In$_4$AsP$_3$ (Pm$\bar{3}$m, no. 221) (+2% [110] uniaxial strain) was studied in PET-OMat-S (machine-learned potential), where its lowest optical phonon at the zone centre (negative if imaginary) equals 24.21 cm⁻¹.
stannite CuZn2InS4 (I-42m) was studied in HSE06 (remark: without LO-TO splitting), where its highest zone-center phonon frequency equals 335 cm⁻¹.
Within PBEsol, SnSr$_2$SiO$_6$ (P2$_1$, no. 4) is found to have a bulk modulus of 67 GPa.
Within PBEsol, Si$_3$GeC$_4$ (P$\bar{4}$3m, no. 215) is found to have a mean lattice thermal conductivity at 300 K of 206.3 W/(m K).
In$_2$Co$_3$W (P4/mmm, no. 123) was studied in r2SCAN, where its density of states within about 0.2 eV of the Fermi level equals 0.844 states/eV per atom.
NaRbTeBr$_6$ (P312, no. 149) was studied in PBEsol+D4, where its formation energy equals -1.16 eV per atom.
C15b Laves phase SnCu$_4$Mg (+2% biaxial strain parallel to (001)) was studied in AM05, where its density of states within about 0.2 eV of the Fermi level equals 0.160 states/eV per atom.
Within r2SCAN+D3(BJ), AuF$_2$ (Cmce, no. 64) (-1% [001] uniaxial strain) is found to have a density of states within about 0.2 eV of the Fermi level of 0.452 states/eV per atom, an energy relative to the unstrained cell of 0.102 meV/atom and a uniaxial stress, positive in tension of -0.201 GPa.
Within HSEsol, K$_3$O$_4$Br (I4/mmm, no. 139) is found to have a lowest optical phonon at the zone centre (negative if imaginary) of -136.9 cm⁻¹.
Within rVV10, Ti3S2Se4 (P-3m1) (remark: without LO-TO splitting) is found to have a highest zone-center phonon frequency of 344 cm⁻¹.
Within r2SCAN, NiHfSrAs$_2$ (I$\bar{4}$m2, no. 119) is found to have a lowest optical phonon at the zone centre (negative if imaginary) of 76.98 cm⁻¹.
Al$_2$Cs$_2$SeS$_3$ (Pm, no. 6) was studied in r2SCAN, where its density equals 2.889 g/cm³, its mean distance to the nearest neighbour equals 2.604 Å, its lattice constant a equals 7.355 Å, its lattice constant b equals 5.895 Å, its lattice constant c equals 7.466 Å and its β of the conventional cell equals 118.5 °.
Within HSE06, β-V$_2$N (P$\bar{3}$1m, no. 162) is found to have a density of states within about 0.2 eV of the Fermi level of 0.339 states/eV per atom.
Within r2SCAN, Cu2FeSiS4 (I-42m) (remark: not the ground state) is found to have a density of 3.948 g/cm³, a mean distance to the nearest neighbour of 2.209 Å, a lattice constant a of 5.264 Å, a lattice constant c of 10.30 Å and a mean distance from the Fe site to its 4 nearest neighbours of 2.340 Å. When Cu2FeSiS4 (orthorhombic, Pmn21) is measured, the density is 3.85 g/cm³ (calculated from X-ray cell).
Within PBEsol, Ir$_2$HfSc$_2$ (P$\bar{3}$m1, no. 164) is found to have a bulk modulus of 145 GPa.
CdNaCsO$_2$ (C2/m, no. 12) was studied in B3LYP, where its theoretical band gap equals 2.90 eV.
Within r2SCAN, AlInBAs3 (Pmn21) is found to have a mean electron effective mass of 0.37 electron masses.
NaBSiS$_4$ (I$\bar{4}$, no. 82) was studied in PET-OMAD-S (machine-learned potential) (remark: without LO-TO splitting), where its highest zone-center phonon frequency equals 640 cm⁻¹.
GaCdAsS (R3m, no. 160) was studied in LDA (remark: doubtful: it includes the strain energy of another functional's geometry), where its formation energy equals -0.49 eV per atom.
Cu$_2$Zr (Cmcm, no. 63) was studied in MACE-MPA-0 (machine-learned potential) (remark: without LO-TO splitting), where its highest zone-center phonon frequency equals 177 cm⁻¹.
Zn$_2$MgO$_3$ (P3m1, no. 156) (pressure: 10 GPa) was studied in r2SCAN, where its lattice constant a equals 3.164 Å, its lattice constant c equals 7.708 Å, its density equals 5.046 g/cm³, its mean distance to the nearest neighbour equals 1.930 Å, its shortest distance from O to its first shell of neighbours equals 1.921 Å and its longest distance from O to its first shell of neighbours equals 1.942 Å.
Within r2SCAN, NiMoTi$_2$ (P4/mmm, no. 123) is found to have a density of states within about 0.2 eV of the Fermi level of 0.896 states/eV per atom, a shear modulus (Hill average) of 45.80 GPa, a Young's modulus (Hill average) of 126.1 GPa, an elastic constant C11 of 247.0 GPa, an elastic constant C12 of 164.8 GPa and an elastic constant C13 of 107.0 GPa.
AlSc$_3$N$_4$ (I4/mmm, no. 139) was studied in r2SCAN, where its theoretical smallest direct gap equals 0.773 eV.
Al$_2$GaSb$_3$ (P3m1, no. 156) was studied in PBEsol, where its lowest optical phonon at the zone centre (negative if imaginary) equals 42.20 cm⁻¹, its mean lattice thermal conductivity at 300 K equals 31.61 W/(m K), its lattice thermal conductivity across the c axis at 300 K equals 33.10 W/(m K), its lattice thermal conductivity along the c axis at 300 K equals 28.62 W/(m K) and its mean lattice thermal conductivity at 300 K with a single isotope of each element equals 32.17 W/(m K).
NaK$_2$H$_3$F$_6$ (C2/m, no. 12) was studied in r2SCAN, where its static dielectric constant equals 5.1.
Within MS-PBEl, SrLaAuGa (F-43m) is found to have a formation energy of -0.58 eV per atom.
Ru$_5$GeSi$_4$ (P4/mmm, no. 123) was studied in LDA, where its density of states within about 0.2 eV of the Fermi level equals 0.107 states/eV per atom.
Within DD-RSH-CAM, AlSb (F-43m) is found to have a theoretical smallest direct gap of 2.010 eV. As measured, AlSb (F-43m) has a smallest direct gap of 2.3 eV (300 K).
Pb2SiGe3 (Cm) (at 2 GPa) was studied in PBEsol, where its density of states within about 0.2 eV of the Fermi level equals 0.101 states/eV per atom.
K3NaN4I2 (Cm) was studied in AM05, where its density of states within about 0.2 eV of the Fermi level equals 0.651 states/eV per atom.
Within PBEsol, GaB$_2$P$_3$ (P3m1, no. 156) (+1.6% biaxial strain parallel to (0001)) is found to have a lowest optical phonon at the zone centre (negative if imaginary) of 102.7 cm⁻¹, a mean lattice thermal conductivity at 300 K of 62.32 W/(m K), a lattice thermal conductivity across the c axis at 300 K of 72.06 W/(m K), a lattice thermal conductivity along the c axis at 300 K of 42.85 W/(m K) and a mean lattice thermal conductivity at 300 K with a single isotope of each element of 66.67 W/(m K).
Within PBEsol, Ca$_3$PBr$_3$ (Pm$\bar{3}$m, no. 221) is found to have a lowest optical phonon at the zone centre (negative if imaginary) of 37.73 cm⁻¹, a mean electronic relative permittivity of 5.191, a long-wavelength refractive index (mean over directions) of 2.278 and a birefringence (extraordinary less ordinary index) of 0.000.